Calculated properties

m-HfO2, F_{i}–Nb_{Hf}, charge +1, spin 1/2, about C1 symmetry, nucleus: O with 1 F at 2.09 Å, 3 Hf at 2.18 to 2.23 Å and 1 O at 2.23 Å, with the most spin; DD-PBE0 on HSE06 geometries; isotropic part of the ¹⁷O hyperfine tensor: -61.2 MHz; anisotropic ¹⁷O hyperfine coupling constant b (A∥ = a + 2b): -114 MHz; ¹⁷O CQ: -11.3 MHz; site spin magnetisation (Voronoi-cell integration): 0.709 electrons